Calculated properties

Compound	Case	Theory	Remark	Result
N3≡Ga• dangling bond near the SiO2/Al0.25Ga0.75N polar-face interfaces	0.6 Å into the Al0.25Ga0.75N from interface 1, the metal face, (0001), of Al0.25Ga0.75N against SiO2, total charge 0, reaction: among the atoms of Ga• + HCl, a step that breaks Ga-Cl, Ga-H, Ga-O and Cl-H and forms Al-Cl and O-H	RPBE	one path at one site in one model; a more direct path may be much lower; may include a change elsewhere in the stack; not checked against measurements	forward barrier 0.00 eV; reverse barrier 1.08 eV
O vacancy near the interface of a HfO2 and SiO2 bilayer on Si(110), HfO2 outermost	0.1 Å into the amorphous HfO2 from interface 2, the first interface of SiO2 with HfO2, total charge +1, reaction: H in the O vacancy → the vacancy + H on a nearby anion	DFT-r2SCAN	one path at one site in one model; an end point may not be fully relaxed; not checked against measurements	forward barrier 3.48 eV
near-interface Si dangling bond backed by three Si, Al2O3 on Si(001)	0.5 Å into the Si from interface 2, the lower (001) face of Si against Al2O3, total charge 0, reaction: Si-H + H′2 → Si-H′ + HH′	r2SCAN+rVV10	one path at one site in one model; the same calculation in HSE06 missed its lab check	forward barrier 2.57 eV; reverse barrier 2.46 eV; reaction energy (final less initial state) 0.11 eV
oxygen vacancy (V_O) close to the interface between amorphous HfO2 and amorphous SiO2 (model 2)	1.2 Å into the amorphous SiO2 from interface 1, total charge 0, reaction: Si-Si + H2 → Si-H + H-Si	HISS	one path at one site in one model; an end point may not be fully relaxed; may include a change elsewhere in the stack; not checked against measurements	forward barrier 2.62 eV